Simulation summary

Calculations on MoO6W (No. 103) (-2.4% biaxial strain in the (001) plane, other dimensions held) with PBEsol (remark: without LO-TO splitting) yield a maximum zone-center phonon frequency (no LO-TO splitting) of 1044 1/cm.

Calculations on spinel MgNi2O4 with PBE yield a formation energy from the elements of -1.33 eV/atom.